Computed values

[PBEsol on rescaled r2SCAN geometries] nickel monosilicide (Pnma), free-standing 0.56 nm thick (001) film, 8 atomic layers, both faces Si-terminated and cut 0.59 Å above the next Ni layer, 300 K, current along [010] (remark: not checked against measurements; a slightly lower magnetic state may exist): ballistic conductance per width (Fermi level shifted by -0.2 eV) = 4.92 G₀/nm, ballistic conductance per width (Fermi level shifted by -0.1 eV) = 6.60 G₀/nm, ballistic conductance per width (Fermi level shifted by +0.1 eV) = 6.50 G₀/nm, ballistic conductance per width (Fermi level shifted by +0.2 eV) = 6.22 G₀/nm
[r2SCAN] Cu (Fm-3m), free-standing 0.62 nm thick (111) film, 3 atomic layers, with 9 N atoms/nm² adsorbed in an ordered layer on the top face, 300 K, current along [1-21] (remark: not checked against measurements; the adsorbed layer is unstable against desorbing as molecules): ballistic conductance per width = 6.32 G₀/nm, ballistic conductance per cross-sectional area = 0.790 ×10¹⁵ S/m², ratio to the bulk's ballistic conductance per area = 0.700, ratio to the bulk's conductivity (at the same constant relaxation time) = 0.363, ratio to the clean film's ballistic conductance (along the same crystal direction) = 0.663
[r2SCAN] scandium trialuminide (Pm3̄m), free-standing 0.71 nm thick (111) film, 3 atomic layers, with 3.5 F atoms/nm² adsorbed in an ordered layer on the top face, 300 K, current along [10-1] (remark: not checked against measurements): ballistic conductance per width = 2.44 G₀/nm, ballistic conductance per cross-sectional area = 0.268 ×10¹⁵ S/m², ratio to the bulk's ballistic conductance per area = 0.468, ratio to the bulk's conductivity (at the same constant relaxation time) = 0.261
[PBEsol on rescaled r2SCAN geometries] rhodium aluminide (Pm3̄m), free-standing 2.32 nm thick (110) film, 11 atomic layers, 300 K, current along [1-10] (remark: not checked against measurements): ballistic conductance per width (Fermi level shifted by -0.2 eV) = 10.4 G₀/nm, ballistic conductance per width (Fermi level shifted by -0.1 eV) = 10.4 G₀/nm, ballistic conductance per width (Fermi level shifted by +0.1 eV) = 11.4 G₀/nm, ballistic conductance per width (Fermi level shifted by +0.2 eV) = 13.4 G₀/nm
[PBEsol on rescaled r2SCAN geometries] CuAl2 (I4/mcm), free-standing 0.99 nm thick (110) film, 9 atomic layers, both faces Al-terminated and cut 1.35 Å above the next Al layer, with 4.9 H atoms/nm² adsorbed in an ordered layer on the top face, 300 K, current along [1-1-1] (remark: not checked against measurements): ballistic conductance per width = 8.73 G₀/nm, ballistic conductance per cross-sectional area = 0.682 ×10¹⁵ S/m², ratio to the bulk's ballistic conductance per area = 0.694, ratio to the bulk's conductivity (at the same constant relaxation time) = 0.442, ratio to the clean film's ballistic conductance (along the same crystal direction) = 0.704
[PBEsol + non-self-consistent spin-orbit coupling on rescaled r2SCAN geometries] Rh (Fm-3m), free-standing 0.88 nm thick (111) film, 4 atomic layers, 300 K, current along [10-1] (remark: not checked against measurements): ballistic conductance per width = 21.2 G₀/nm, ballistic conductance per cross-sectional area = 1.89 ×10¹⁵ S/m², ratio to the bulk's ballistic conductance per area = 0.826, ratio to the bulk's conductivity (at the same constant relaxation time) = 0.671
[r2SCAN] osmium (P6₃/mmc), free-standing 4.97 nm thick (0001) film, 23 atomic layers, 300 K, current along [1-100] (remark: not checked against measurements): ballistic conductance per width = 76.2 G₀/nm, ballistic conductance per cross-sectional area = 1.19 ×10¹⁵ S/m², ratio to the bulk's ballistic conductance per area = 1.06, ratio to the bulk's conductivity (at the same constant relaxation time) = 0.984
[r2SCAN] cobalt disilicide (Fm3̄m), free-standing 1.84 nm thick (111) film, 18 atomic layers, both faces Si-terminated and cut 0.77 Å above the next Co layer, with 8.2 F atoms/nm² adsorbed in an ordered layer on the top face, 300 K, current along [1-21] (remark: not checked against measurements; partly reconstructed from the ideal cut): ballistic conductance per width = 16.9 G₀/nm, ballistic conductance per cross-sectional area = 0.710 ×10¹⁵ S/m², ratio to the bulk's ballistic conductance per area = 0.874, ratio to the bulk's conductivity (at the same constant relaxation time) = 0.726, ratio to the clean film's ballistic conductance (along the same crystal direction) = 0.873
[PBEsol on rescaled r2SCAN geometries] Mo (Im-3m), free-standing 1.12 nm thick (110) film, 5 atomic layers, 300 K, current along [001] (remark: not checked against measurements): ballistic conductance per width = 20.5 G₀/nm, ballistic conductance per cross-sectional area = 1.43 ×10¹⁵ S/m², ratio to the bulk's ballistic conductance per area = 1.09, ratio to the bulk's conductivity (at the same constant relaxation time) = 0.935
[PBEsol + non-self-consistent spin-orbit coupling on rescaled r2SCAN geometries] tungsten disilicide (I4/mmm), free-standing 1.82 nm thick (110) film, 8 atomic layers, 300 K, current along [1-1-1] (remark: not checked against measurements): ballistic conductance per width (Fermi level shifted by -0.2 eV) = 9.35 G₀/nm, ballistic conductance per width (Fermi level shifted by -0.1 eV) = 7.80 G₀/nm, ballistic conductance per width (Fermi level shifted by +0.1 eV) = 7.07 G₀/nm, ballistic conductance per width (Fermi level shifted by +0.2 eV) = 6.53 G₀/nm
[r2SCAN] Ir (Fm-3m), free-standing 1.09 nm thick (110) film, 8 atomic layers, with 9.5 O atoms/nm² adsorbed in an ordered layer on the top face, 300 K, current along [1-10] (remark: not checked against measurements): ballistic conductance per width = 19.7 G₀/nm, ballistic conductance per cross-sectional area = 1.40 ×10¹⁵ S/m², ratio to the bulk's ballistic conductance per area = 0.697, ratio to the bulk's conductivity (at the same constant relaxation time) = 0.418
[PBEsol on rescaled r2SCAN geometries] TiSi2 (Fddd), free-standing 1.7 nm thick (001) film, with a the shortest axis and c the longest, 8 atomic layers, with 5.1 H atoms/nm² adsorbed in an ordered layer on the top face, 300 K, current along [100] (remark: not checked against measurements): ballistic conductance per width = 10.4 G₀/nm, ballistic conductance per cross-sectional area = 0.473 ×10¹⁵ S/m², ratio to the bulk's ballistic conductance per area = 0.704, ratio to the bulk's conductivity (at the same constant relaxation time) = 0.504, ratio to the clean film's ballistic conductance (along the same crystal direction) = 0.916
[RPBE on rescaled r2SCAN geometries] molybdenum phosphide (P6̄m2), free-standing 1.75 nm thick (0001) film, 11 atomic layers, both faces Mo-terminated, with 5.5 N atoms/nm² adsorbed in an ordered layer on the top face, 300 K, current along [11-20] (remark: not checked against measurements): ballistic conductance per width = 10.3 G₀/nm, ballistic conductance per cross-sectional area = 0.451 ×10¹⁵ S/m², ratio to the bulk's ballistic conductance per area = 0.747, ratio to the bulk's conductivity (at the same constant relaxation time) = 0.410, ratio to the clean film's ballistic conductance (along the same crystal direction) = 0.757
[PBEsol on rescaled r2SCAN geometries] molybdenum disilicide (I4/mmm), free-standing 1.78 nm thick (101) film, 18 atomic layers, both faces Si-terminated and cut 0.99 Å above the next Mo layer, 300 K, current along [1-1-1] (remark: not checked against measurements): ballistic conductance per width = 7.08 G₀/nm, ballistic conductance per cross-sectional area = 0.309 ×10¹⁵ S/m², ratio to the bulk's ballistic conductance per area = 1.99, ratio to the bulk's conductivity (at the same constant relaxation time) = 1.09
[RPBE on rescaled r2SCAN geometries] PtAl (P2₁3), free-standing 0.73 nm thick (100) film, 6 atomic layers, both faces Al/Pt-terminated and cut 0.92 Å above the next Al/Pt layer, 300 K, current along the more conductive in-plane <100> axis (remark: not checked against measurements): ballistic conductance per width = 4.68 G₀/nm, ballistic conductance per cross-sectional area = 0.489 ×10¹⁵ S/m², ratio to the bulk's ballistic conductance per area = 2.11, ratio to the bulk's conductivity (at the same constant relaxation time) = 1.89
[r2SCAN] IrAl (Pm3̄m), free-standing 0.75 nm thick (100) film, 5 atomic layers, both faces Al-terminated, 300 K, current along [010] (remark: not checked against measurements; magnetic here, unlike the bulk, perhaps spuriously): ballistic conductance per width (Fermi level shifted by -0.2 eV) = 4.73 G₀/nm, ballistic conductance per width (Fermi level shifted by -0.1 eV) = 4.38 G₀/nm, ballistic conductance per width (Fermi level shifted by +0.1 eV) = 4.34 G₀/nm, ballistic conductance per width (Fermi level shifted by +0.2 eV) = 4.84 G₀/nm
[r2SCAN] palladium silicide (P6̄2m), free-standing 0.19 nm thick (0001) film, 1 atomic layer, both faces Pd/Si-terminated and cut 1.75 Å above the next Pd/Si layer, 300 K, current along [11-20] (remark: not checked against measurements): ballistic conductance per width = 3.05 G₀/nm, ballistic conductance per cross-sectional area = 1.21 ×10¹⁵ S/m², ratio to the bulk's ballistic conductance per area = 3.39, ratio to the bulk's conductivity (at the same constant relaxation time) = 3.75
[PBEsol on rescaled r2SCAN geometries] RuAl (Pm-3m), free-standing 1.48 nm thick (110) film, 7 atomic layers, 300 K, current along [1-10] (remark: not checked against measurements; functionals differ widely on its moments): ballistic conductance per width (Fermi level shifted by -0.2 eV) = 19.2 G₀/nm, ballistic conductance per width (Fermi level shifted by -0.1 eV) = 18.0 G₀/nm, ballistic conductance per width (Fermi level shifted by +0.1 eV) = 15.9 G₀/nm, ballistic conductance per width (Fermi level shifted by +0.2 eV) = 14.3 G₀/nm
[PBEsol on rescaled r2SCAN geometries] nickel monoaluminide (Pm3̄m), free-standing 3.04 nm thick (110) film, 15 atomic layers, with 8.6 O atoms/nm² adsorbed in an ordered layer on the top face, 300 K, current along [001] (remark: not checked against measurements): ballistic conductance per width = 32.3 G₀/nm, ballistic conductance per cross-sectional area = 0.824 ×10¹⁵ S/m², ratio to the bulk's ballistic conductance per area = 0.828, ratio to the bulk's conductivity (at the same constant relaxation time) = 0.655, ratio to the clean film's ballistic conductance (along the same crystal direction) = 0.861
[r2SCAN] aluminum (Fm3̄m), free-standing 1.15 nm thick (111) film, 5 atomic layers, with 7.3 N atoms/nm² adsorbed in an ordered layer on the top face, 300 K, current along [10-1] (remark: not checked against measurements): ballistic conductance per width = 11.3 G₀/nm, ballistic conductance per cross-sectional area = 0.760 ×10¹⁵ S/m², ratio to the bulk's ballistic conductance per area = 0.553, ratio to the bulk's conductivity (at the same constant relaxation time) = 0.290, ratio to the clean film's ballistic conductance (along the same crystal direction) = 0.550
[RPBE on rescaled r2SCAN geometries] ruthenium metal (P6₃/mmc), free-standing 0.68 nm thick (11-20) film, 5 atomic layers, 300 K, current along [1-100] (remark: not checked against measurements; functionals differ widely on its moments): ballistic conductance per width = 7.88 G₀/nm, ballistic conductance per cross-sectional area = 0.893 ×10¹⁵ S/m², ratio to the bulk's ballistic conductance per area = 0.646, ratio to the bulk's conductivity (at the same constant relaxation time) = 0.251, share of the ballistic conductance in the majority spin channel = 48 %
[r2SCAN] tantalum metal (Im3̄m), free-standing 1.17 nm thick (110) film, 5 atomic layers, with 6.5 Cl atoms/nm² adsorbed in an ordered layer on the top face, 300 K, current along [1-1-1] (remark: not checked against measurements): ballistic conductance per width (Fermi level shifted by -0.2 eV) = 17.8 G₀/nm, ballistic conductance per width (Fermi level shifted by -0.1 eV) = 16.6 G₀/nm, ballistic conductance per width (Fermi level shifted by +0.1 eV) = 15.8 G₀/nm, ballistic conductance per width (Fermi level shifted by +0.2 eV) = 15.1 G₀/nm
[r2SCAN] titanium monosilicide (Pnma), free-standing 1.09 nm thick (010) film, 6 atomic layers, 300 K, current along [100] (remark: not checked against measurements): ballistic conductance per width = 3.35 G₀/nm, ballistic conductance per cross-sectional area = 0.238 ×10¹⁵ S/m², ratio to the bulk's ballistic conductance per area = 0.998, ratio to the bulk's conductivity (at the same constant relaxation time) = 0.470
[r2SCAN on rescaled PBEsol geometries] cobalt aluminide (Pm3̄m), free-standing 0.42 nm thick (100) film, 3 atomic layers, both faces Al-terminated, 300 K, current along [010] (remark: not checked against measurements): ballistic conductance per width (Fermi level shifted by -0.2 eV) = 5.21 G₀/nm, ballistic conductance per width (Fermi level shifted by -0.1 eV) = 5.30 G₀/nm, ballistic conductance per width (Fermi level shifted by +0.1 eV) = 5.45 G₀/nm, ballistic conductance per width (Fermi level shifted by +0.2 eV) = 5.86 G₀/nm